Ag3NbS2Te2 (C2, #5) | PBEsol | volume per atom 25.2 Å³/atom
ordered Ga0.2Al0.8N (I-4, #82) | PBEsol (remark: doubtful) | electron effective mass 0.37 mₑ